With LAK on r²SCAN geometries, we obtain for a Ga atom (bonded to 4 O; 3.51 Å from the defect) at an O vacancy (charge 0; the missing O was bonded to 1 In, 1 Ga and 2 Zn; nearest metals Ga at 1.6 Å, Zn at 1.8 Å, In at 2.2 Å, Zn at 2.6 Å and Ga at 3.5 Å) in low-density a-InGaZnO4 model with ρ = 5.53 g·cm⁻³ (remark: such values missed their lab check; a learned potential made the glass) a quadrupole coupling C_Q of ⁷¹Ga of -7.5 MHz.

Calculations on a Ga atom (bonded to 6 O at 1.92 to 2.17 Å) in amorphous In-Ga-Zn oxide (In:Ga:Zn = 1:1:2) (defect-free, quenched sample 2) with HSE06 on r²SCAN geometries (remark: such values missed their lab check; a learned potential made the glass) yield a quadrupole coupling C_Q of ⁷¹Ga of -8.8 MHz.

Calculations on a Ga atom (bonded to 4 O; 2.81 Å from the defect) at an O vacancy holding one H (charge +1; as H on metal; the missing O was bonded to 1 In and 2 Ga; nearest metals Ga at 1.8 Å, In at 2.1 Å, Ga at 2.8 Å, Ga at 3.2 Å and Ga at 3.2 Å) in a-InGaZnO (In:Ga:Zn = 1:3:2) with HSE06 on r²SCAN geometries (remark: such values missed their lab check; a learned potential made the glass) yield a quadrupole coupling C_Q of ⁷¹Ga of -10.8 MHz.

With r²SCAN, we obtain for a Ga atom (bonded to 5 O; 2.75 Å from the defect) at an O vacancy (charge +2; the missing O was bonded to 1 In and 2 Ga; nearest metals Ga at 2.1 Å, In at 2.3 Å, Ga at 2.8 Å, In at 3.4 Å and Ga at 3.4 Å) in amorphous In-Ga oxide (In:Ga = 3:1) (remark: such values missed their lab check; a learned potential made the glass; includes a lasting rearrangement of the glass) a quadrupole coupling C_Q of ⁷¹Ga of 31.4 MHz and a field-gradient asymmetry η of 0.41.

Calculations on a Ga atom (bonded to 4 O; 3.93 Å from the defect) at an O vacancy (charge 0; the missing O was bonded to 1 In and 2 Ga; nearest metals In at 1.5 Å, Ga at 1.8 Å, Ga at 2.5 Å, Ga at 3.4 Å and Ga at 3.7 Å) in amorphous In-Ga oxide (In:Ga = 1:5) with HSE06 on r²SCAN geometries (remark: such values missed their lab check; a learned potential made the glass; the sign means little, as η is near 1) yield a quadrupole coupling C_Q of ⁷¹Ga of -27.6 MHz.

With r²SCAN, we obtain for a Ga atom (bonded to 4 O at 1.79 to 1.94 Å) (the higher in coupling of 2 such) in amorphous Ga-Zn oxide (Ga:Zn = 1:5) (defect-free, quenched sample 2) (remark: such values missed their lab check; a learned potential made the glass; the sign means little, as η is near 1) a quadrupole coupling C_Q of ⁷¹Ga of -19.8 MHz and a field-gradient asymmetry η of 0.92.

With r²SCAN, we obtain for a Ga atom (with a share of the trapped electrons; neighbours O at 1.95, 1.97 and 1.98 Å; nearest metal Ga at 2.46 Å; 2.45 Å from the defect) at an O vacancy holding one H (charge -1; as H on metal; the missing O was bonded to 3 Ga; nearest metals Ga at 1.7 Å, Ga at 1.8 Å, Ga at 2.5 Å, Ga at 3.0 Å and Ga at 3.7 Å) in Ga2O3 (amorphous) (remark: such values missed their lab check; a learned potential made the glass; metals trap two of the electrons, and in HSE06 such forms are almost never as stable as charge +1) a quadrupole coupling C_Q of ⁷¹Ga of 24.9 MHz and a field-gradient asymmetry η of 0.35.

Calculations on a Ga atom (bonded to 4 O; 3.53 Å from the defect) at an O vacancy (charge +2; the missing O was bonded to 2 Ga and 1 Zn; nearest metals Zn at 2.2 Å, Ga at 2.3 Å, Ga at 2.6 Å, Zn at 3.3 Å and Zn at 3.5 Å) in a-InGaZnO (In:Ga:Zn = 1:2:1) with r²SCAN (remark: such values missed their lab check; a learned potential made the glass) yield a quadrupole coupling C_Q of ⁷¹Ga of -19.3 MHz and a field-gradient asymmetry η of 0.85.

Calculations on a Ga atom (bonded to 6 O; 3.72 Å from the defect) at an O vacancy holding one H (charge -1; as H on metal; the missing O was bonded to 1 In and 2 Ga; nearest metals In at 1.5 Å, Ga at 1.7 Å, Ga at 2.7 Å, Ga at 3.5 Å and In at 3.7 Å) in amorphous In-Ga-O with In:Ga = 1:1 with HSE06 on r²SCAN geometries (remark: such values missed their lab check; a learned potential made the glass; metals trap two of the electrons, and in HSE06 such forms are almost never as stable as charge +1) yield a quadrupole coupling C_Q of ⁷¹Ga of -18.0 MHz.